Simulation summary

4H-silicon carbide, complex of F on the C site and Sc on the Si site (F_{C}–Sc_{Si}), 4H polytype, charge 0, on the C site with 4 Si at 1.89 Å and the Si site with 4 C at 1.89 to 1.90 Å, atom: Sc with 1 F at 2.01 Å and 3 C at 2.11 to 2.12 Å, part of the defect by r2SCAN meta-GGA => net Bader charge on Sc in the ground state 1.74 e
H interstitial in 1:3:2 (In:Ga:Zn) amorphous In-Ga-Zn oxide, model 7 (168 atoms/cell), Fermi level at EC, reservoir ½H2 by HISS (remark: a learned potential made the glass; not checked against measurements) => E_f at the most stable site (q = +1) -0.12 eV
substitutional Mg on the Zn site with a paired O vacancy at the 180° domain boundary on the (21-30) plane in wurtzite ZnO, IDB* inversion domain boundary, kinks every 2½ unit cells, wall step by motion of these kinks, defect charge 0, positions (0.333, 0.667, 0) and (-0.333, 0.333, 0) in units of the nonpolar parent's lattice vectors, 1 defect per 89 Å² of wall by HSE06 on r²SCAN+rVV10 geometries (remark: not checked against measurements) => Ea for domain-wall motion past the defect (overall, easy direction) 0.640 eV, overall energy barrier for the domain wall to pass the defect, harder direction 0.640 eV, domain-wall motion barrier without the defect, for the same wall area 0.486 eV
amorphous indium gallium zinc oxide with an atomic ratio of In:Ga:Zn = 1:1:2, O atom (bonded to 2 In and 2 Zn; 2.52 Å from the defect) at an O vacancy holding one H (charge -1; as H on metal; the missing O was bonded to 1 In and 3 Zn; nearest metals Zn at 1.7 Å, In at 1.8 Å, Zn at 2.2 Å, Zn at 2.5 Å and Zn at 3.5 Å) by r2SCAN meta-GGA (remark: such values missed their lab check; a learned potential made the glass; it may ionize in a larger cell; metals trap two of the electrons, and in HSE06 such forms are almost never as stable as charge +1) => electric quadrupole coupling constant C_Q of the O-17 nucleus 2.80 MHz, asymmetry parameter of the nuclear quadrupole interaction 0.38
BeTe (F-43m), intrinsic stacking fault on (111), repeated every 46 Å by r2SCAN meta-GGA (remark: not checked against measurements) => calculated band gap of the perfect crystal 2.376 eV
reaction HF + Mo(O)2(OH)(NHMo(O)2(OH)) → Mo(O)2(OH)(NH2) + Mo(O)2F(OH) in aqueous solution, 1 M in pure H2O, no dissociation, no explicit solvent waters by r²SCAN-D4/SMD//B3LYP-D4 (remark: checked against only a few measurements; the continuum hydrates HF too weakly) => Gibbs free energy of reaction at 25 °C -86.3 kJ mol⁻¹
the reaction MoO2Cl2* → MoO2Cl* + Cl* on Mo(321) precovered with 16.2 B per nm², 1.11 nm² cell by harmonic transition-state theory on r²SCAN+rVV10//rev-vdW-DF2 (remark: the same calculation in rev-vdW-DF2 missed its lab check on clean surfaces' barriers; the barrier may be far too high, as the path may not begin at the reactant's lowest pose; the search may have missed a lower arrangement of the layer; may be too fast, as any rise to the separated fragments isn't counted) => log10 γ at 300 °C, γ = reaction probability per gas-surface collision 0.0
amorphous gallium-zinc oxide (2:1 Ga:Zn), O atom (bonded to 2 Ga and 1 Zn at 1.84 to 1.98 Å), melt-quench model no. 4, without defects by LAK on r²SCAN geometries (remark: such values missed their lab check; a learned potential made the glass) => electric quadrupole coupling constant C_Q of the O-17 nucleus -1.96 MHz
wurtzite aluminum nitride (P63mc, #186), complex of Zn on the Al site and a N-site vacancy (Zn_{Al}–V_{N}), total magnetization (μB): 0 for q = +2, 1 for q = +1 by HSE06 hybrid DFT (remark: such values missed their lab check) => relaxation energy in charge state +2, from the equilibrium geometry of charge state +1 1.13 eV, SHR in charge state +2, from the geometry of charge state +1 32, ħΩ (charge +2, +2/+1 configuration coordinate) 31 meV, relaxation energy in charge state +1, from the equilibrium geometry of charge state +2 1.22 eV, SHR in charge state +1, from the geometry of charge state +2 33, ħΩ (charge +1, +2/+1 configuration coordinate) 33 meV
Ru(CH2CHCH2)2* + O* → Ru(CH2CHCH2)* + CH2CHCH2O* step on the (0001) surface of Ru by harmonic transition-state theory on RPBE//rev-vdW-DF2 (remark: the saddle is only one stage's, and another may be higher; a lower path, on which other bonds change too, may exist; the barrier may be far too high, as the path may not begin at the reactant's lowest pose; DFT didn't follow the whole path) => log10 of the forward rate constant in s⁻¹ at 200 °C, per site at unit coverages -7.4, log10 of the forward rate constant in s⁻¹ at 300 °C, per site at unit coverages -3.7, log10 of the forward rate constant in s⁻¹ at 400 °C, per site at unit coverages -1.0, lg(k_rev/s⁻¹) at 300 °C, site-normalised, unit coverages -1.1
the reaction CHCCHCHCCH2C* → CCH2CCHCHCC* + H* on Ir(100) by optB88-vdW//rev-vdW-DF2 (remark: not checked against measurements) => ΔEr (each adsorbed species calculated separately) 0.33 eV
ruthenium monosilicide (Pm-3m, #221), dissolved Re, chemical potentials bounded by the elemental phases or spontaneous vacancy formation, competing compounds not considered by RPBE on r²SCAN geometries (remark: the same calculation in r2SCAN missed its lab check) => Q (V_Ru mechanism, equilibrium, Ru-rich, from the most stable site) 5.26 eV, activation energy for Ru-vacancy-mediated diffusion at equilibrium under Si-rich conditions, referenced to the most stable site 4.79 eV